Computed values

chlorine substituting for oxygen in amorphous indium gallium zinc oxide (In:Ga:Zn = 1:4:1) (at an O site originally bonded to Ga at 1.83 Å, Ga at 1.87 Å, In at 2.25 Å) was studied in HISS (remark: a learned potential made the glass; not checked against measurements; one site in one model), where its transition level below conduction band (+1/-1) equals -0.21 eV.

Within r²SCAN+rVV10//rev-vdW-DF2, the dissociation of adsorbed SiH$_3$OH into adsorbed SiH$_3$ and OH on the Si-terminated Mo$_3$Si(110) surface (remark: the same calculation in rev-vdW-DF2 missed its lab check) is found to have an activation barrier from the adsorbed reactant of 0.33 eV and an energy of the transition state relative to the gas-phase reactant of -1.39 eV.

The reaction [C2H3O2]* + WCl5 → Cl* + [C2H3O2]WCl4* at a full inhibitor layer of acetic acid (bound by AcOH + OH* → C2H3O2* + H2O; 5.4 per nm²), less one molecule per cell, on amorphous Al$_2$O$_3$ with 7.2 OH/nm² (1.11 nm² cell, gas at 10 Pa) was studied in transition-state theory on rev-vdW-DF2//r²SCAN+rVV10 (remark: not checked against measurements; from a constrained structure, not a true saddle; one patch of a glass that a learned potential made; the reference layer relaxed to a lower form; the slab has a lower form; with estimated vibrations), where its Arrhenius activation energy of the reaction from the adsorbed state (400 °C) equals 1.85 eV, its log10 of the rate constant of the reaction from the adsorbed state in s⁻¹ (400 °C) equals -0.6, its log10 of the reverse rate constant in s⁻¹ (400 °C) equals 8.1 and its log10 of the forward rate per site in s⁻¹, ignoring the reverse reaction (400 °C) equals -5.4.

The phosphorus-hydrogen pair ($\mathrm{P_{Si}}$–$\mathrm{H_{i}}$) in alpha-quartz SiO$_2$ (P3$_2$21) (charge -1, spin 1/2, about C1 symmetry, nucleus: O with 1 Si at 1.59 Å and 1 P at 1.72 Å, 1.72 Å from the atom with the most spin) was studied in HSE (remark: this charge is never the stable one), where its isotropic ¹⁷O hyperfine coupling a equals -71.2 MHz, its axial ¹⁷O hyperfine coupling b (A∥ = a + 2b) equals -9.76 MHz, its quadrupole coupling eQVzz/h of ¹⁷O equals -5.75 MHz, its field-gradient asymmetry η equals 0.37, its net spin on the atom (in its Voronoi cell) equals 0.070 electrons and its net s spin on the atom (in its PAW sphere) equals 0.008 electrons.

Within PBE0-D3(BJ)/SMD//B3LYP-D4, Si(OH)$_2$F–OSi(OH)$_3$ + H2O (aqueous Si–O cleavage, SiO$_2$ cluster model) (3 further explicit waters, in pure water, associative path) (remark: this method missed its lab check) is found to have a Gibbs energy of the reactant complex relative to the separated reactants (25 °C) of -5.9 kJ/mol, a Gibbs energy of the first transition state relative to the separated reactants (Si-O forms, 25 °C) of 34.3 kJ/mol, a Gibbs energy of the first intermediate relative to the separated reactants (adduct, 25 °C) of 28.6 kJ/mol, a Gibbs energy of the second intermediate relative to the separated reactants (adduct, 25 °C) of 44.0 kJ/mol, a Gibbs energy of the third intermediate relative to the separated reactants (adduct, 25 °C) of 48.4 kJ/mol and a Gibbs energy of the fourth transition state relative to the separated reactants (Si-O breaks, 25 °C) of 50.1 kJ/mol.

the gas-phase reaction BMe2(OMe) → BMe(OMe) + Me was studied in a collision-limit estimate on r²SCAN-D4//PBE0-D3(BJ) (remark: not checked against measurements), where its log10 of an upper bound on the high-pressure rate constant in s⁻¹ (200 °C) equals -25.2, its log10 of an upper bound on the high-pressure rate constant in s⁻¹ (300 °C) equals -17.6 and its log10 of an upper bound on the high-pressure rate constant in s⁻¹ (400 °C) equals -12.2.

the gas-phase dissociative ionization e⁻ + ZnEt(NHtBu) → ZnEt + NHtBu⁺ (rearranged) + 2 e⁻ was studied in r²SCAN-D4//ωB97X-D3(BJ) (remark: not checked against measurements), where its thermochemical threshold energy at 0 K equals 8.15 eV.

Within ωB97M-V/SMD//B3LYP-D4 with 12 explicit outer waters, the aqueous equilibrium [Co(H2O)6]³⁺ + C6H5O7³⁻ ⇌ [Co(C6H5O7)(H2O)3] + 3 H2O (ligand, in any protonation state: citrate) (remark: this method missed its lab check; the method's mean absolute error on like measurements is 1.8 log units) is found to have a log10 of the binding constant at 25 °C of 22.2 and a standard Gibbs energy of reaction at 25 °C of -126.6 kJ/mol.

the reaction step Ta(CH$_3$O)$_3$(NH$_3$)(ad) → Ta(CH$_3$OH)(CH$_3$O)$_2$(NH$_2$)(ad) over ε-TaN(10$\bar{1}$1) with nitrogen termination was studied in rev-vdW-DF2 (remark: the barrier may be too low, as DFT didn't follow the whole path), where its N-H distance in the transition state (breaking bond) equals 1.48 Å, its O-H distance in the transition state (forming bond) equals 1.10 Å, its magnitude of the transition state's imaginary frequency (rigid slab) equals 398 cm-1, its net Bader charge on the adsorbate in the transition state equals -0.13 e and its zero-point correction to the forward barrier equals -0.13 eV.

Within ωB97M-V/SMD//B3LYP-D4 with 12 explicit outer waters, [ReO$_3$F(H$_2$O)$_2$] dissolved in water (octahedral, singlet) is found to have a total intrinsic atomic orbital charge on the outer waters of 0.23 e.

Within transition-state theory on ωB97M-V//r²SCAN+rVV10, the reaction C2H3O2* + H2 → AcOH + H* at a full inhibitor layer of acetic acid (bound by AcOH + OH* → C2H3O2* + H2O; 6.7 per nm²) on amorphous HfO$_2$ with 6.7 OH/nm² (1.19 nm² cell, gas at 10 Pa) (remark: r2SCAN+rVV10 missed its lab check on layers' densities and losses; one patch of a glass that a learned potential made; with estimated vibrations) is found to have a Arrhenius activation energy of desorption of the gaseous product (250 °C) of 0.62 eV and a log10 of the rate constant of desorption of the gaseous product in s⁻¹ (250 °C) of 10.9.

Within HSE, an ordinary near-interface As–As bond in Al$_2$O$_3$/In$_{0.5}$Ga$_{0.5}$As(001) (As-terminated substrate) (1.2 Å into the In0.5Ga0.5As from interface 2, the lower As-terminated (001) face of In0.5Ga0.5As against Al2O3, total charge 0, reaction: As-As + H2O → As-OH + H-As) (remark: one path at one site in one model; an end point may not be fully relaxed; the end is hardly a minimum; more than one step, with one saddle converged; not checked against measurements) is found to have a reverse barrier of 0.01 eV.

Within r²SCAN+rVV10, the (011) surface of antipolar orthorhombic (Pbca) ZrO2 (long axis a, with water at a chemical potential of -1.0 eV from a free molecule's energy at 0 K, lowest termination found) (remark: this method missed its lab check) is found to have a surface energy of 1.20 J/m².

the aqueous conversion of [SiF4(OH)]⁻ (trigonal bipyramidal, singlet) to [SiF4(OH)(H2O)]⁻ (octahedral, singlet) (balanced by liquid water) was studied in PBE0-D3(BJ)/SMD//B3LYP-D4 with no outer waters (remark: not checked against measurements), where its standard Gibbs energy change at 25 °C equals 34.2 kJ/mol.

the reaction iPr-amd* → CH3CH(CH3)NC(CH2)NCH(CH3)CH3* + H* on Si-terminated CoSi2(111) (iPr-amd: N,N'-diisopropylacetamidinate) was studied in harmonic transition-state theory on optB88-vdW//rev-vdW-DF2 (remark: the same calculation in rev-vdW-DF2 missed its lab check on barriers), where its log10 of the forward rate constant in s⁻¹ (200 °C) equals 6.1, its log10 of the forward rate constant in s⁻¹ (300 °C) equals 7.3, its log10 of the forward rate constant in s⁻¹ (400 °C) equals 8.1 and its log10 of the backward rate constant in s⁻¹ (300 °C, per site at unit coverages) equals 7.8.

An Al atom (bonded to 2 C and Cl, and to 3 Mo of the surface) of intact adsorbed AlMe2Cl on pristine Mo(110) (coverage 0.89 per nm²) was studied in RPBE ΔSCF on r²SCAN+rVV10 geometries (remark: its lab check passed, but had no case like this; its calibration, in a metal, may not carry over; at best metastable, as a reacted form is lower), where its core-level Al 2p3/2 binding energy (from the Fermi level, calibrated to one measured line) equals 72.81 eV.